{"formula": "monoclinic KNO2(001)", "sg": "P21/c", "case": "slab thickness = 6.7 Å", "xc": "HSE12s", "computed direct gap Eg,dir [eV]": 5.187}
{"formula": "FrNa2AsS4", "sg": "I-42m", "xc": "HSE", "computed direct gap Eg,dir [eV]": 3.387, "directional harmonic mean hole mass ⟨1/mh*⟩⁻¹ [m0]": 1.397}
{"formula": "orthorhombic SnKH(100)", "sg": "Ama2", "case": "slab thickness = 11.7 Å", "xc": "sX-LDA", "computed direct gap Eg,dir [eV]": 0.581}
{"formula": "rhombohedral AuLaO(11-20)", "sg": "R-3m", "case": "slab thickness = 10.1 Å", "xc": "HSE", "computed direct gap Eg,dir [eV]": 1.451}
{"formula": "tetragonal ZnLiRbO2", "sg": "I-4m2", "xc": "HISS", "computed direct gap Eg,dir [eV]": 4.850}
{"formula": "trigonal InAg2ScO4(10-10)", "sg": "P-3m1", "case": "slab thickness = 11.2 Å", "xc": "r²SCAN", "computed direct gap Eg,dir [eV]": 1.620}
{"formula": "RbMgRhCl6", "sg": "P312", "case": "(11-20) surface, 9.4 Å film", "xc": "TM", "computed direct gap Eg,dir [eV]": 1.106}
{"formula": "Y2CF2", "case": "(11-20) surface slab, around 7 Å in thickness, indices relative to the ordered structure's axes", "xc": "HSE", "computed direct gap Eg,dir [eV]": 1.881}